| formula | symmetry | system | functional | result |
|---|---|---|---|---|
| CdSn₂CuO₄ | No. 25 | under 6 GPa pressure | r2SCAN+rVV10 | near-Fermi-level density of states (DOS, window half-width ≈ 0.2 eV) 0.413 states/eV per atom |
| CoSBr | Pmmn | - | DFT-PBE | near-Fermi-level density of states (DOS, window half-width ≈ 0.2 eV) 0.302 states/eV per atom; largest local magnetic moment (spin contribution) 0.015 μ_B |